* Ti monomer on Cu(110): transition-state theory on RPBE with r²SCAN+rVV10's prefactor (remark: the same calculation in r2SCAN+rVV10 missed its lab check on barriers; the adatom is metastable, as it's lower once it enters or rearranges the surface) surface-diffusion hop rate per path, lowest-barrier direction, 25 °C 3.6e+09 s⁻¹, surface-diffusion hop rate per path, lowest-barrier direction, 100 °C 1.4e+10 s⁻¹, surface-diffusion hop rate per path, lowest-barrier direction, 250 °C 6.2e+10 s⁻¹
* isolated Mo adatom on a pseudomorphic Rh monolayer on Ru(0001): transition-state theory on r²SCAN+rVV10 (remark: not checked against measurements; the added element's arrangement is assumed) surface-diffusion hop rate per path, lowest-barrier direction, 25 °C 3200 s⁻¹, surface-diffusion hop rate per path, lowest-barrier direction, 100 °C 210000 s⁻¹, surface-diffusion hop rate per path, lowest-barrier direction, 250 °C 2.5e+07 s⁻¹, surface-diffusion hop rate per path, lowest-barrier direction, 400 °C 3.6e+08 s⁻¹
* single Mo adatom on Ag-substituted Ta(110) (Ag in 1/4 of the top layer): transition-state theory on PBEsol with r²SCAN+rVV10's prefactor (remark: not checked against measurements; the added element's arrangement is assumed) surface-diffusion hop rate per path, lowest-barrier direction, 25 °C 8.8e-08 s⁻¹, surface-diffusion hop rate per path, lowest-barrier direction, 100 °C 0.00087 s⁻¹, surface-diffusion hop rate per path, lowest-barrier direction, 250 °C 31 s⁻¹, surface-diffusion hop rate per path, lowest-barrier direction, 400 °C 11000 s⁻¹
* a single Cu adatom on Co(10-10): transition-state theory on RPBE (remark: the same calculation in r2SCAN+rVV10 missed its lab check on barriers) surface-diffusion hop rate per path, lowest-barrier direction, 25 °C 5.3e+10 s⁻¹, surface-diffusion hop rate per path, lowest-barrier direction, 100 °C 1.2e+11 s⁻¹
* single Ru adatom on Sn-substituted W(110) (Sn in 1/4 of the top layer): transition-state theory on r²SCAN+rVV10 (remark: not checked against measurements; the added element's arrangement is assumed) surface-diffusion hop rate per path, lowest-barrier direction, 25 °C 3.8e-14 s⁻¹, surface-diffusion hop rate per path, lowest-barrier direction, 100 °C 5.1e-09 s⁻¹, surface-diffusion hop rate per path, lowest-barrier direction, 250 °C 0.0037 s⁻¹, surface-diffusion hop rate per path, lowest-barrier direction, 400 °C 6.4 s⁻¹
* H monomer on Al(111): transition-state theory on r²SCAN+rVV10 (remark: this method missed its lab check on barriers) surface-diffusion hop rate per path, lowest-barrier direction, 25 °C 4.9e+10 s⁻¹, surface-diffusion hop rate per path, lowest-barrier direction, 100 °C 1.7e+11 s⁻¹, surface-diffusion hop rate per path, lowest-barrier direction, 250 °C 7.1e+11 s⁻¹
* a single Cu adatom on Mo(100): transition-state theory on r²SCAN+rVV10 with PBEsol's prefactor (remark: this method missed its lab check on barriers; the slab's magnetism may be an artefact) surface-diffusion hop rate per path, lowest-barrier direction, 25 °C 0.46 s⁻¹, surface-diffusion hop rate per path, lowest-barrier direction, 100 °C 180 s⁻¹, surface-diffusion hop rate per path, lowest-barrier direction, 250 °C 170000 s⁻¹, surface-diffusion hop rate per path, lowest-barrier direction, 400 °C 7.6e+06 s⁻¹
* isolated Mo atom adsorbed on Ir(111) covered by two pseudomorphic Rh overlayers: transition-state theory on r²SCAN+rVV10 with PBEsol's prefactor (remark: not checked against measurements; the slab's magnetism may be an artefact; the added element's arrangement is assumed) surface-diffusion hop rate per path, lowest-barrier direction, 25 °C 8100 s⁻¹, surface-diffusion hop rate per path, lowest-barrier direction, 100 °C 440000 s⁻¹, surface-diffusion hop rate per path, lowest-barrier direction, 250 °C 4.2e+07 s⁻¹, surface-diffusion hop rate per path, lowest-barrier direction, 400 °C 5.2e+08 s⁻¹